Calculated properties

CsCaSbCl₆(112̄0) surface (P312, No. 149), 3.5 Å film
functional: GGA-PBEsol
conduction band minimum below the vacuum level: 4.03 eV

Mg2CdZnSe4 (P3m1), (11-20) surface, 6.3 Å film
functional: r²SCAN
conduction band minimum below the vacuum level: 3.37 eV

Sn3Ge2S2Se8 (Cm), sheet, 2 layers
functional: r2SCAN+D3(BJ)
remark: doubtful
conduction band minimum below the vacuum level: 5.65 eV

Sr3Al2O6 (I4/mmm), (101) surface, 7.4 Å film
functional: r²SCAN
conduction band minimum below the vacuum level: 1.80 eV

CsNaZnS₂(001) surface (C2/c, No. 15), 8.2 Å film
functional: LDA
conduction band minimum below the vacuum level: 2.61 eV

germanium phosphide (R3̄m, No. 166), two-dimensional crystal, 4 layers
functional: r²SCAN
conduction band minimum below the vacuum level: 4.79 eV

YPSe₄, two-dimensional crystal
functional: r²SCAN
conduction band minimum below the vacuum level: 4.48 eV

W3Mo2S7Se3 (Cm), sheet, 2 layers
functional: rVV10
remark: doubtful
conduction band minimum below the vacuum level: 3.92 eV

cesium hexafluoroplatinate(IV) (P3̄m1, No. 164), (101̄0)-oriented surface, 10.7 Å film
functional: HSEsol
conduction band minimum below the vacuum level: 2.04 eV

bismuth bromide (P2₁/c, No. 14), two-dimensional crystal, 1 layer
functional: optB88-vdW
conduction band minimum below the vacuum level: 4.55 eV

beta-cristobalite-type germanium dioxide(110) surface (I4̄2d, No. 122), 7.2 Å film
functional: PBE0@PBE
conduction band minimum below the vacuum level: 4.85 eV

MgCd₃SSe₃(010) surface (Cm, No. 8), 6.4 Å film
functional: HSE
conduction band minimum below the vacuum level: 3.57 eV

alpha-cesium perrhenate(001) surface (I4₁/amd, No. 141), 7.3 Å film
functional: HSE06@PBE
conduction band minimum below the vacuum level: 2.42 eV

Ga₂Si₂O₇(010) surface (P2₁/c, No. 14), 14.1 Å film
functional: HSEsol
conduction band minimum below the vacuum level: 4.37 eV

YAgSe2 (P-421m), (001) surface, 12.8 Å film
functional: TASK
conduction band minimum below the vacuum level: 2.82 eV

SrOs₂O₆(101̄1) surface (P3̄1m, No. 162), 3.4 Å film
functional: HISS+SOC
conduction band minimum below the vacuum level: 4.55 eV